Calculated properties

TiO$_2$ [Fd$\bar{3}$m], F$_\text{O}$, 25% F-doped / PBE+U (remark: doubtful) / net magnetic moment of the simulation cell (spin only) 0.000 μ_B / largest atomic spin magnetic moment 0.000 μ_B
Cd$_2$ZnTe$_3$ [P3m1], neutral V$_\text{Cd}$ (site 2 of 2), cell size N$_{atoms}$ = 24 / PBE+D3(BJ) / net magnetic moment of the simulation cell (spin only) 0.000 μ_B / largest atomic spin magnetic moment 0.000 μ_B